DFT results

Calculations on a Ga atom (bonded to 4 O; 3.63 Å from the defect) at an O vacancy (charge +2; the missing O was bonded to 1 In and 2 Zn; nearest metals Zn at 2.6 Å, Zn at 2.7 Å, In at 3.1 Å, Zn at 3.5 Å and Ga at 3.6 Å) in non-crystalline InGaZnO₄ formed by cooling at 270 kelvin per picosecond with HSE06 on r²SCAN geometries (remark: such values missed their lab check; a learned potential made the glass; includes a lasting rearrangement of the glass) yield a quadrupole coupling C_Q of ⁷¹Ga of 19.7 MHz. Calculations on a Ga atom (bonded to 4 O at 1.83 to 1.87 Å) (the lower in coupling of 2 such) in a-GaZnO (Ga:Zn = 1:1) (defect-free, quenched sample 2) with HSE06 on r²SCAN geometries (remark: such values missed their lab check; a learned potential made the glass) yield a quadrupole coupling C_Q of ⁷¹Ga of -14.2 MHz. Calculations on a Ga atom (bonded to 5 O at 1.87 to 1.98 Å) in amorphous oxide with a metal composition of In:Ga:Zn = 1:2:1 (defect-free, quenched sample 4) with r2SCAN (remark: such values missed their lab check; a learned potential made the glass) yield a quadrupole coupling C_Q of ⁷¹Ga of 14.8 MHz and a field-gradient asymmetry η of 0.10. With LAK on r²SCAN geometries, we obtain for a Ga atom (bonded to 5 O; 3.50 Å from the defect) at an O vacancy (charge 0; the missing O was bonded to 2 In and 2 Ga; nearest metals In at 1.9 Å, Ga at 2.2 Å, In at 2.3 Å, Ga at 2.4 Å and In at 2.9 Å) in amorphous oxide with a metal composition of In:Ga:Zn = 3:2:1 (remark: such values missed their lab check; a learned potential made the glass) a quadrupole coupling C_Q of ⁷¹Ga of 16.8 MHz. Calculations on a Ga atom (bonded to 5 O at 1.83 to 2.19 Å) in amorphous oxide with a metal composition of In:Ga:Zn = 2:2:1 (defect-free, quenched sample 4) with r²SCAN with semicore states (remark: such values missed their lab check; a learned potential made the glass; the sign means little, as η is near 1) yield a quadrupole coupling C_Q of ⁷¹Ga of -12.8 MHz. Calculations on a Ga atom (bonded to 4 O at 1.82 to 1.89 Å) (the lower in coupling of 2 such) in amorphous form of Ga₂O₃ (defect-free, quenched sample 3) with LAK on r²SCAN geometries (remark: such values missed their lab check; a learned potential made the glass) yield a quadrupole coupling C_Q of ⁷¹Ga of -17.5 MHz. Calculations on a Ga atom (bonded to 4 O; 3.11 Å from the defect) at an O vacancy (charge 0; the missing O was bonded to 2 In and 1 Ga; nearest metals In at 1.8 Å, In at 2.3 Å, Ga at 3.0 Å, Ga at 3.1 Å and Ga at 3.3 Å) in a-InGaO (In:Ga = 1:1) with r2SCAN (remark: such values missed their lab check; a learned potential made the glass; the sign means little, as η is near 1) yield a quadrupole coupling C_Q of ⁷¹Ga of -12.4 MHz and a field-gradient asymmetry η of 0.95. With LAK on r²SCAN geometries, we obtain for a Ga atom (bonded to 4 O at 1.82 to 1.85 Å) in amorphous oxide with a metal composition of In:Ga:Zn = 2:1:3 (defect-free, quenched sample 2) (remark: such values missed their lab check; a learned potential made the glass; the sign means little, as η is near 1) a quadrupole coupling C_Q of ⁷¹Ga of 7.6 MHz. Calculations on a Ga atom (bonded to 5 O; 3.33 Å from the defect) at interstitial H (charge -1; as a hydroxyl; nearest metals Zn at 2.5 Å, Zn at 2.6 Å, In at 2.6 Å, In at 2.8 Å and Ga at 2.8 Å) in amorphous oxide with a metal composition of In:Ga:Zn = 2:1:1 with HSE06 on r²SCAN geometries (remark: such values missed their lab check; a learned potential made the glass; metals trap two of the electrons, and in HSE06 such forms are almost never as stable as charge +1; includes a lasting rearrangement of the glass) yield a quadrupole coupling C_Q of ⁷¹Ga of 14.5 MHz. With r2SCAN, we obtain for a Ga atom (bonded to 5 O at 1.89 to 1.94 Å) in amorphous Ga-Zn oxide (Ga:Zn = 5:1) (defect-free, quenched sample 2) (remark: such values missed their lab check; a learned potential made the glass) a quadrupole coupling C_Q of ⁷¹Ga of 14.3 MHz and a field-gradient asymmetry η of 0.18. Calculations on a Ga atom (bonded to 5 O; 3.73 Å from the defect) at an O vacancy holding one H (charge +1; as H on metal; the missing O was bonded to 2 In, 1 Ga and 1 Zn; nearest metals In at 2.1 Å, In at 2.2 Å, Ga at 2.2 Å, Zn at 2.6 Å and Zn at 3.6 Å) in amorphous oxide with a metal composition of In:Ga:Zn = 1:3:2 with LAK on r²SCAN geometries (remark: such values missed their lab check; a learned potential made the glass) yield a quadrupole coupling C_Q of ⁷¹Ga of 16.9 MHz. With HSE06 on r²SCAN geometries, we obtain for a Ga atom (bonded to 5 O; 3.28 Å from the defect) at an O vacancy holding one H (charge +1; as H on metal; the missing O was bonded to 3 In; nearest metals In at 2.1 Å, In at 2.1 Å, In at 2.1 Å, Ga at 3.5 Å and In at 3.8 Å) in amorphous oxide with a metal composition of In:Ga:Zn = 3:1:1 (remark: such values missed their lab check; a learned potential made the glass) a quadrupole coupling C_Q of ⁷¹Ga of 16.7 MHz.